{"compound": "orthorhombic Hf₂B₃", "space_group": "Cmcm", "system": "(100) face, 6.9 Å thick", "method": "PET-MAD-S 1.6 (machine-learned potential)", "surface energy [J/m2]": 3.67}
{"compound": "L12 Pt3In", "space_group": "Pm-3m", "system": "Cu substituting for In, 1 in 8", "method": "HSE", "density of states within about 0.4 eV of the Fermi level [states/eV per atom]": 0.601}
{"compound": "tetragonal TaRu₃IrCo₃", "space_group": "P-4m2", "system": "neutral antisite tantalum on the cobalt sublattice (TaCo) (next to 2 Co, 2 Ir, 6 Ru and 2 Ta), calculated in a cell of 32 atoms", "method": "DFT-LDA", "density of states within about 0.4 eV of the Fermi level [states/eV per atom]": 1.175}
{"compound": "monoclinic Hf₅Te₈", "space_group": "C2/m", "method": "r²SCAN", "formation energy [eV/atom]": -0.93}
{"compound": "monoclinic Sr₃CaZn₄O₈", "space_group": "Pm", "method": "r²SCAN", "theoretical band gap [eV]": 2.76}
{"compound": "ordered InSe₀.₂₅S₀.₇₅", "system": "nanosheet", "method": "PET-OMAD-S (machine-learned potential)", "formation energy [eV/atom]": -0.51}
{"compound": "trigonal SrLaZn₂Si₂", "space_group": "P-3m1", "system": "(11-20) face, 6.3 Å thick", "method": "TASK", "work function [eV]": 3.31}
{"compound": "trigonal TiNb₃C₂As₂", "space_group": "P3m1", "system": "(11-20) face, 4.9 Å thick", "method": "HSE", "density of states within about 0.2 eV of the Fermi level [states/eV per atom]": 0.316}